## C10H8FNO2S (P-1, triclinic)
HISS results
theoretical direct gap E_g,dir: 5.629 eV

## Si6CSn4Ge (P1, triclinic), -1.5% biaxial (010) strain at constant perpendicular cell length
r2SCAN meta-GGA results
remark: doubtful: the gap is so narrow that the bands may be crossed or inverted
theoretical direct gap E_g,dir: 0.046 eV

## intermetallic Hf2Ni2GaBi (P-4m2, tetragonal), cell parameters taken from Hf2Pt2GaBi
HSE06 hybrid DFT results
theoretical direct gap E_g,dir: 0.282 eV

## C4Se6 (P21/c)
PBEsol+D3(BJ) results
theoretical direct gap E_g,dir: 1.094 eV